Calculated properties

At the PBE level, GeSi3 (P-4m2) ((100) plane strained biaxially by +1.2%) shows an E(ε) − E(0) of 3.516 meV/atom and a mean in-plane normal stress in the tension-positive convention of 2.187 GPa.
At the GFN1-xTB (tight binding) level, GaAl2As3 (P3m1) (ε_biax = +2.4% in the (0001) plane, all other strains zero) shows an E(ε) − E(0) of 11.16 meV/atom and a mean in-plane normal stress in the tension-positive convention of 3.078 GPa.
According to LDA, CsSnI2Br (P4/mmm) ((001) plane strained biaxially by +2.4%) (remark: doubtful) has an E(ε) − E(0) of 7.713 meV/atom.
According to PBEsol, Na8IrPtO8 (P4/m) (under uniaxial strain of +1.2% in the [110] direction) has an E(ε) − E(0) of 0.404 meV/atom and a uniaxial stress σ (positive in tension) of 0.936 GPa.
According to PET-OMat-S (machine-learned potential), PX-phase PbTiO3 ((001) plane strained biaxially by +1.5%) has an E(ε) − E(0) of 1.327 meV/atom and a mean in-plane normal stress in the tension-positive convention of 0.920 GPa.
At the MACE-MPA-0 (machine-learned potential) level, Ti3Co3Ge2Si (P-6) (under uniaxial strain of +2.4% in the [1-100] direction) shows an E(ε) − E(0) of 3.424 meV/atom and a uniaxial stress σ (positive in tension) of 3.305 GPa.
At the MACE-MPA-0 (machine-learned potential) level, HfZrSi2O8 (I-4m2) ((110) plane strained biaxially by +2%) shows an E(ε) − E(0) of 8.700 meV/atom and a mean in-plane normal stress in the tension-positive convention of 6.185 GPa.
At the PBE+D3(BJ) level, HfSn3S2Se6 (P3m1) ((0001) plane strained biaxially by +0.8%) shows an E(ε) − E(0) of 1.269 meV/atom and a mean in-plane normal stress in the tension-positive convention of 1.028 GPa.
At the PBEsol level, Si3Ge5 (Cm) ((001) plane strained biaxially by +1%) shows an E(ε) − E(0) of 2.125 meV/atom and a mean in-plane normal stress in the tension-positive convention of 1.559 GPa.
According to rigid-ion Morse (force field), MgZnSc4O8 (F-43m) (under uniaxial strain of +2.4% in the [001] direction) has an E(ε) − E(0) of 3.466 meV/atom and a uniaxial stress σ (positive in tension) of 3.996 GPa.
At the PBEsol level, LiInO2 (I41/amd) (+3.6% biaxial strain in the (100) plane, other dimensions held) (remark: doubtful) shows an E(ε) − E(0) of 16.75 meV/atom.
At the GFN1-xTB (tight binding) level, karrooite (MgTi2O5) (Cmcm) (-2% biaxial strain in the (001) plane) shows an E(ε) − E(0) of 7.171 meV/atom and a mean in-plane normal stress in the tension-positive convention of -5.927 GPa.
According to PET-MAD-S 1.6 (machine-learned potential), HfZr3O8 (P-4m2) (-2% uniaxial strain along [110]) has an E(ε) − E(0) of 6.006 meV/atom and a uniaxial stress σ (positive in tension) of -8.572 GPa.
At the PBE+D3 level, InN (F-43m) ((001) plane strained biaxially by -4.5%) shows an E(ε) − E(0) of 29.75 meV/atom and a mean in-plane normal stress in the tension-positive convention of -6.928 GPa.
According to SevenNet-0 (machine-learned potential), Ni8Ge5Si3 (Pm) (+4.5% shear, axes [100] and [010]) has an E(ε) − E(0) of 5.258 meV/atom and a shear stress τ of 2.918 GPa.
According to PBEsol, BaSrTi2O6 (P4/mmm) ((100) plane strained biaxially by -0.75%) has an E(ε) − E(0) of 1.684 meV/atom and a mean in-plane normal stress in the tension-positive convention of -2.873 GPa.
At the rev-vdW-DF2 level, BN (P-6m2) (-0.5% uniaxial strain along [11-20]) shows an E(ε) − E(0) of 0.623 meV/atom and a uniaxial stress σ (positive in tension) of -4.264 GPa.
According to MACE-MPA-0 (machine-learned potential), CsRbZrF6 (P-3m1) (under uniaxial strain of -0.75% in the [1-100] direction) has an E(ε) − E(0) of 0.090 meV/atom and a uniaxial stress σ (positive in tension) of -0.186 GPa.
According to PET-OMAD-S (machine-learned potential), Hf2Zr3Se10 (C2/m) (under uniaxial strain of +0.75% in the [010] direction) has an E(ε) − E(0) of 0.481 meV/atom and a uniaxial stress σ (positive in tension) of 1.005 GPa.
According to PET-OMat-S (machine-learned potential), HfZrO4 (P21/m) (+0.5% uniaxial strain along [100]) has an E(ε) − E(0) of 0.224 meV/atom and a uniaxial stress σ (positive in tension) of 1.256 GPa.
At the rev-vdW-DF2 level, Pb8SSe7 (Amm2) (+2% uniaxial strain along [100]) (remark: doubtful) shows an E(ε) − E(0) of 4.165 meV/atom.
At the MEAM (force field) level, MnFe3Ni4 (P2/m) (+0.75% biaxial strain in the (001) plane) shows an E(ε) − E(0) of 1.231 meV/atom and a mean in-plane normal stress in the tension-positive convention of 2.234 GPa.
According to r²SCAN, In4As3P (P-43m) ((001) plane strained biaxially by +2.4%) has an E(ε) − E(0) of 7.811 meV/atom and a mean in-plane normal stress in the tension-positive convention of 1.825 GPa.
According to SevenNet-0+D3(BJ) (machine-learned potential), a nanosheet of HfSe2 (biaxial strain ε∥ = -0.8%) has an E(ε) − E(0) of 1.080 meV/atom and a mean in-plane stress (σxx + σyy)/2 (negative in compression) of -0.545 N/m.